First-principles data

crystal; case; method; remark; result
SiO2-covered Si(001); "O atom (bonded to 2 Si at 1.60 to 1.67 Å with an angle of 156°; 3.5 Å from the defect's centre; 0.4 Å into the amorphous SiO2 from the interface) at a Si dangling bond (backed by three Si) (charge -1; 0.5 Å into the Si from the interface) in a stack"; HSE06 ΔSCF; "atoms' shifts narrowly missed their lab check; one small model of the interface"; core-level O 1s binding-energy shift (relative to the mean line inside the amorphous SiO2 without the defect) -1.64 eV
a-HfO2 on a-InGaZnO4; "O atom (bonded to 1 Ga at 1.91 Å, 2 Zn at 2.02 to 2.16 Å and 1 Sn at 2.15 Å; bonded to the added Sn; 1.7 Å into the amorphous InGaZnO4 from the interface) at Sn on Ga's site (charge +1; 3.3 Å into the amorphous InGaZnO4 from the interface) in a stack"; r2SCAN ΔSCF on HSE06 geometries; "atoms' shifts narrowly missed their lab check; one small model of the interface; includes a wider rearrangement of the stack"; core-level O 1s binding-energy shift (relative to the same atom without the defect) 0.94 eV
HfO2/SiO2 dielectric stack on the (001) surface of Si0.75Ge0.25 constrained in plane to the Si lattice constant; "O atom (bonded to 2 Si at 1.61 to 1.62 Å with an angle of 142°; 4.8 Å from the defect's centre; 1.1 Å into the amorphous SiO2 from the Si0.75Ge0.25/SiO2 interface at the channel's upper face) at a Si vacancy with added 3 H (charge +1; 2.9 Å into the Si0.75Ge0.25 from the Si0.75Ge0.25/SiO2 interface at the channel's upper face) in a stack"; HSE06 ΔSCF; "atoms' shifts narrowly missed their lab check; one small model of the interface; the alloy is an ordered stand-in"; core-level O 1s binding-energy shift (relative to the mean line inside the amorphous SiO2 on the channel's upper face without the defect) -0.41 eV
HfO2/SiO2 on Si(110); "O atom (bonded to 3 Hf at 1.97 to 2.66 Å; 2.8 Å from the defect's centre; 2.5 Å into the amorphous HfO2 from the SiO2/HfO2 interface nearest the channel's upper face) at an O vacancy (charge 0; 2.9 Å into the amorphous HfO2 from the SiO2/HfO2 interface nearest the channel's upper face) in a stack"; PBEsol ΔSCF on HSE06 geometries; "atoms' shifts narrowly missed their lab check; one small model of the interface; not converged with the cell's size"; "core-level O 1s binding-energy shift (relative to the same atom without the defect) -0.01 eV; initial-state part of the O 1s shift (relative to the same atom without the defect) 0.13 eV"
hydroxylated β-Ga2O3(010), with 5.8 terminal OH and 5.8 bridging OH per nm²; "O atom (in C2H6GaO3; bonded to O and C) of the adsorbed product of the step O-GaMe2* + O3 → O-GaMe(OOOMe)* (earlier: GaMe3 binds at O-H and loses Me as CH4), coverage 0.73 per nm²"; HSE06 ΔSCF on r2SCAN+rVV10 geometries; "not checked against measurements; the product may have lower forms; less sure, as electrons probably drifted into a level that the hole pulls down"; core-level O 1s binding-energy shift (relative to O bonded to O in gaseous O3) -2.78 eV
a-SiO2 on a-InGaZnO4 (model 2); "O atom (bonded to 1 H at 0.97 Å, 2 Zn at 2.00 to 2.10 Å and 1 In at 2.24 Å; bonded to the added H; 2.6 Å into the amorphous InGaZnO4 from the interface) at an O vacancy with added H and F (charge +2; 0.9 Å into the amorphous InGaZnO4 from the interface) in a stack"; HSE06 ΔSCF; "atoms' shifts narrowly missed their lab check; one small model of the interface"; core-level O 1s binding-energy shift (relative to the mean line inside the amorphous InGaZnO4 without the defect) 2.69 eV
amorphous indium gallium oxide with an atomic In:Ga ratio of 2:1; "O atom (neighbours In at 2.19 Å (which has 6 O), In at 2.20 Å (5 O), In at 2.25 Å (6 O), In at 2.30 Å (6 O); 2.02 Å from the defect) at an O vacancy (charge +2; the missing O was bonded to 2 In and 2 Ga; nearest metals Ga at 2.3 Å, Ga at 2.3 Å, In at 2.4 Å, In at 2.4 Å and In at 3.6 Å)"; r2SCAN ΔSCF; "not checked against measurements; a learned potential made the glass; without the cell's charged background, about 0.2 eV higher per unit of positive charge"; core-level O 1s binding-energy shift (relative to its element's mean in the defect-free film) -0.02 eV
amorphous SiO2 on monolayer MoS2; "O atom (bonded to 2 Si at 1.62 to 1.65 Å with an angle of 119°; 2.7 Å from the defect's centre; 6.0 Å into the amorphous SiO2 from the other interface) at an O vacancy (charge 0; 7.6 Å into the amorphous SiO2 from the interface) in a stack"; HSE06 ΔSCF on HSE06+D3(BJ) geometries; "atoms' shifts narrowly missed their lab check; one small model of the interface"; core-level O 1s binding-energy shift (relative to the mean line inside the amorphous SiO2 without the defect) -0.26 eV
bare GaN(10-10); O atom (bonded to N, and to Ga of the surface) of intact adsorbed N2O, coverage 1.01 per nm²; HSE06 ΔSCF on r2SCAN+rVV10 geometries; not checked against measurements; core-level O 1s binding-energy shift (relative to O bonded to N in gaseous N2O) -5.33 eV
amorphous Ga-Zn oxide (Ga:Zn = 1:2); "O atom (neighbours Ga at 1.81 Å (which has 4 O), Ga at 1.82 Å (4 O), Zn at 2.01 Å (4 O); 3.4 Å from the defect) at an O vacancy holding one H (charge +1; as H on metal; the missing O was bonded to 1 Ga and 3 Zn; nearest metals Zn at 1.8 Å, Zn at 1.9 Å, Zn at 2.8 Å, Ga at 3.0 Å and Zn at 3.2 Å)"; LAK ΔSCF on r2SCAN geometries; "not checked against measurements; a learned potential made the glass; includes a lasting rearrangement of the glass; without the cell's charged background, about 0.2 eV higher per unit of positive charge"; core-level O 1s binding-energy shift (relative to its element's mean in the defect-free film) 0.08 eV
Hf0.5Zr0.5O2 on Si(001) with an interfacial SiO2 layer; "O atom (bonded to 2 Si at 1.64 Å with an angle of 149°; 1.6 Å from the defect's centre; at the Si/SiO2 interface at the channel's lower face) at a Si dangling bond (backed by two Si and one O) (charge 0; spin moment 1 μB; 0.5 Å into the Si from the Si/SiO2 interface at the channel's lower face) in a stack"; r2SCAN ΔSCF on HSE06 geometries; "atoms' shifts narrowly missed their lab check; one small model of the interface; the mean of any spin-split line"; core-level O 1s binding-energy shift (relative to the same atom without the defect) -0.08 eV
a-HfO2 on a-In3GaZn2O8; "O atom (bonded to 1 H at 0.98 Å and 2 Hf at 2.22 to 2.32 Å; bonded to the added H; 5.7 Å into the amorphous HfO2 from the interface) at interstitial H (charge +1; 5.6 Å into the amorphous HfO2 from the interface) in a stack"; PBEsol ΔSCF on HSE06 geometries; "atoms' shifts narrowly missed their lab check; one small model of the interface"; "core-level O 1s binding-energy shift (relative to the same atom without the defect) 1.94 eV; initial-state part of the O 1s shift (relative to the same atom without the defect) 1.26 eV; final-state (screening) part of the O 1s shift (relative to the same atom without the defect) 0.68 eV"
B3 aluminum arsenide; pair made of As-site O and Al-site Be, charge 0, atom: O with 3 Al at 1.92 Å, part of the defect; PBEsol ΔSCF on r2SCAN geometries; "such values missed their lab check; one k-point can split like atoms by about 0.3 eV"; core-level O 1s binding-energy shift (relative to O on As's site at charge +1) -0.25 eV
amorphous indium zinc oxide with an atomic In:Zn ratio of 1:2; "O atom (of those within 4 Å) whose 1s level changes most at an O vacancy holding one H (charge -1; with two electrons trapped on metals)"; HSE06 ΔSCF on r2SCAN geometries; "not checked against measurements; a learned potential made the glass; without the cell's charged background, about 0.2 eV higher per unit of positive charge; most sites may ionize in a larger cell; some sites include a lasting rearrangement of the glass; most sites are probably less stable than at charge +1"; core-level O 1s binding-energy shift (relative to its element's mean in the defect-free film, mean over the 3 sites where it's bonded to 4 Zn) -0.16 eV
α-aluminum oxide; pair made of a vacancy on the Al sublattice and Al-site Hf, charge -2, atom: O with 2 Al at 1.75 to 1.85 Å and 1 Hf at 1.89 Å, 1.9 Å from the defect; r2SCAN ΔSCF; such values missed their lab check; "core-level O 1s binding-energy shift (relative to the perfect crystal) -1.16 eV; initial-state part of the O 1s shift (relative to the perfect crystal) -0.99 eV; final-state (screening) part of the O 1s shift (relative to the perfect crystal) -0.17 eV"
amorphous InGaZnO_x (In/Ga/Zn molar ratio 2/1/3); O atom (of those within 4 Å) whose 1s level changes most at an O vacancy (charge +2); LAK ΔSCF on r2SCAN geometries; "not checked against measurements; a learned potential made the glass; without the cell's charged background, about 0.2 eV higher per unit of positive charge; some sites include a lasting rearrangement of the glass"; "core-level O 1s binding-energy shift (relative to its element's mean in the defect-free film, mean over 30 sites) 0.35 eV; core-level O 1s binding-energy shift (relative to its element's mean in the defect-free film, lowest of 30 sites) -0.61 eV; core-level O 1s binding-energy shift (relative to its element's mean in the defect-free film, highest of 30 sites) 1.22 eV; core-level O 1s binding-energy shift (relative to its element's mean in the defect-free film, mean over the 3 sites where it's bonded to 3 In and 1 Zn) 0.27 eV; core-level O 1s binding-energy shift (relative to its element's mean in the defect-free film, mean over the 5 sites where it's bonded to 1 In, 1 Ga and 2 Zn) 0.59 eV; core-level O 1s binding-energy shift (relative to its element's mean in the defect-free film, mean over the 7 sites where it's bonded to 1 In and 3 Zn) 0.17 eV"
hydroxylated (001) face of monoclinic-phase HfO2 bearing 7.6 bridging OH groups per square nanometer; "O atom (in C9H21O3Ti; bonded to C and Ti; one of 2 alike) of the adsorbed product of the step O-H* + Ti(OiPr)4 → O-Ti(OiPr)3* + iPrOH, surface coverage 0.95 nm⁻²"; PBEsol ΔSCF on r2SCAN+rVV10 geometries; "not checked against measurements; the product may have lower forms"; core-level O 1s binding-energy shift (relative to O bonded to C and Ti in gaseous Ti(OiPr)4) -0.46 eV
a-Al2O3 on a-InGaZn4O7; "O atom (bonded to 1 H at 0.96 Å, 2 Zn at 1.96 to 2.07 Å and 1 In at 2.21 Å; bonded to the added H; 2.9 Å into the amorphous InGaZn4O7 from the interface) at Mg on Zn's site with added H (charge +1; 2.2 Å into the amorphous InGaZn4O7 from the interface) in a stack"; PBEsol ΔSCF on HSE06 geometries; "atoms' shifts narrowly missed their lab check; one small model of the interface"; "core-level O 1s binding-energy shift (relative to the same atom without the defect) 2.03 eV; initial-state part of the O 1s shift (relative to the same atom without the defect) 1.16 eV; final-state (screening) part of the O 1s shift (relative to the same atom without the defect) 0.87 eV"
amorphous InGaZnO_x (In/Ga/Zn molar ratio 10/1/1); "O atom (neighbours In at 2.16 Å (which has 5 O), In at 2.18 Å (5 O), Zn at 2.22 Å (5 O), In at 2.29 Å (6 O); 2.15 Å from the defect) at an O vacancy (charge +2; the missing O was bonded to 2 In and 1 Zn; nearest metals Zn at 1.7 Å, In at 2.5 Å, In at 2.6 Å, In at 3.4 Å and In at 3.5 Å)"; r2SCAN ΔSCF; "not checked against measurements; a learned potential made the glass; without the cell's charged background, about 0.2 eV higher per unit of positive charge"; core-level O 1s binding-energy shift (relative to its element's mean in the defect-free film) 0.46 eV
SiO2/4H-SiC(11-20) structure after nitridation; "O atom (bonded to 2 Si at 1.64 Å with an angle of 123°; 5.3 Å from the defect's centre; 3.8 Å into the amorphous SiO2 from the interface) at interstitial H (charge +1; at the interface) in a stack"; PBEsol ΔSCF on HSE06 geometries; "atoms' shifts narrowly missed their lab check; one small model of the interface"; "core-level O 1s binding-energy shift (relative to the same atom without the defect) 0.33 eV; initial-state part of the O 1s shift (relative to the same atom without the defect) 0.31 eV; final-state (screening) part of the O 1s shift (relative to the same atom without the defect) 0.02 eV"
a-InGaZnO4 obtained at a quenching rate of 3 K ps⁻¹; "O atom (of a hydroxyl; neighbours Zn at 1.90 Å (which has 4 O), Zn at 1.95 Å (4 O), Zn at 2.03 Å (5 O); H at 1.032 Å; 1.03 Å from the defect) at interstitial H (charge +1; as a hydroxyl; nearest metals Zn at 2.3 Å, Zn at 2.4 Å, Zn at 2.5 Å, Ga at 2.6 Å and In at 2.9 Å)"; LAK ΔSCF on r2SCAN geometries; "a learned potential made the glass; includes a lasting rearrangement of the glass; without the cell's charged background, about 0.2 eV higher per unit of positive charge"; core-level O 1s binding-energy shift (relative to its element's mean in the defect-free film) 1.15 eV
amorphous InGaZnO_x (In/Ga/Zn molar ratio 5/1/6); O atom (of those within 4 Å) whose 1s level changes most at interstitial H (charge -1); HSE06 ΔSCF on r2SCAN geometries; "not checked against measurements; a learned potential made the glass; without the cell's charged background, about 0.2 eV higher per unit of positive charge; some sites include a lasting rearrangement of the glass; most sites probably have a lower form"; "core-level O 1s binding-energy shift (relative to its element's mean in the defect-free film, mean over 28 sites) -0.08 eV; core-level O 1s binding-energy shift (relative to its element's mean in the defect-free film, lowest of 28 sites) -0.95 eV; core-level O 1s binding-energy shift (relative to its element's mean in the defect-free film, highest of 28 sites) 0.84 eV; core-level O 1s binding-energy shift (relative to its element's mean in the defect-free film, mean over the 5 sites where it's bonded to 1 In and 3 Zn) -0.01 eV"
pristine cobalt (0001) substrate; "O atom (in CO; bonded to C) of the adsorbed product of the step Mo(CO)6 → Mo(CO)5* + CO*, surface coverage 1.19 nm⁻²"; RPBE ΔSCF on r2SCAN+rVV10 geometries; "not checked against measurements; the product may have lower forms"; core-level O 1s binding-energy shift (relative to O bonded to C in gaseous hexacarbonylmolybdenum, after adding the adsorbate-free surface's work function) -4.12 eV
a-ZrO2 on a-Al2O3; "O atom (bonded to 3 Al at 1.72 to 1.82 Å; 2.3 Å from the defect's centre; 2.6 Å into the amorphous Al2O3 from the interface) at an O vacancy (charge 0; 4.2 Å into the amorphous Al2O3 from the interface) in a stack"; HSE06 ΔSCF; "atoms' shifts narrowly missed their lab check; one small model of the interface"; core-level O 1s binding-energy shift (relative to the same atom without the defect) 0.00 eV